Simulation summary

Formula	Space group	System	Functional	Remark	Result	experiment
SrPd<sub>2</sub>Ga	P6<sub>3</sub>/mmc, No. 194	(10-10) face, 3.8 Å thin film	r²SCAN	-	N(E) within ~0.2 eV of E<sub>F</sub> 0.568 states/eV per atom	-
Th2S3-type titanium(III) oxide	-	Hf<sub>Ti</sub> (site 2 of 2), 1-in-16 replacement	HSE06	-	computed largest E<sub>g</sub> near the Fermi energy 0.701 eV; computed HOMO-LUMO energy gap ΔE<sub>HL</sub> 0.701 eV	undoped Ti2O3 (corundum, R-3c): band gap 0.1 eV (approximate, low-temperature insulating phase)
La2Ti2O7	C2/m	(110) surface, 11.6 Å film	r²SCAN	-	IP 6.3 eV	-
YAu<sub>2</sub>GaAl	P4/nmm, No. 129	V<sub>Al</sub><sup>×</sup>, 30-site supercell	HSEsol	-	N(E) within ~0.4 eV of E<sub>F</sub> 0.412 states/eV per atom	-
CoCu<sub>4</sub>	R-3m, No. 166	-	PBEsol	-	N(E) within ~0.2 eV of E<sub>F</sub> 0.573 states/eV per atom; DOS spin polarization near E<sub>F</sub> -43.37 %; G<sub>Hill</sub> 68.53 GPa; VRH-averaged elastic modulus E 182.5 GPa; C11 303.2 GPa; C12 138.0 GPa	-
BaPtZn3	Cmc21	-	N12	-	N(E) within ~0.2 eV of E<sub>F</sub> 0.544 states/eV per atom	-
Zr<sub>5</sub>BSn<sub>3</sub>	P6<sub>3</sub>/mcm, No. 193	V<sub>Sn</sub><sup>×</sup>, vs. pure elements, 36 atoms/cell	r2SCAN-L	doubtful: it includes the strain energy of another functional's geometry	formation energy 3.4 eV	-
Pd<sub>2</sub>Sn<sub>4</sub>Sb	R-3m, No. 166	-	SevenNet-0 (machine-learned potential)	-	atomic volume 25 Å³ per atom	-
K2HSBr	P21/m	(010) surface, 9.6 Å film	r2SCAN+D4	-	specific surface energy 0.3 J m-2	-
Ca<sub>5</sub>Mg<sub>4</sub>Al	P4/mmm, No. 123	-	PBEsol	without LO-TO splitting	ω<sub>max</sub>(Γ) 215 cm⁻¹	-
Au<sub>12</sub>Ag<sub>3</sub>Zn	P4/mmm, No. 123	V<sub>Ag</sub><sup>×</sup> (site 1 of 2), 32-site supercell	r²SCAN	-	N(E) within ~0.4 eV of E<sub>F</sub> 0.275 states/eV per atom	-
Y<sub>2</sub>Rh<sub>3</sub>Au	R-3m, No. 166	Cd<sub>Au</sub>, 1-in-4 replacement	r²SCAN	-	substitution energy 0.8 eV	-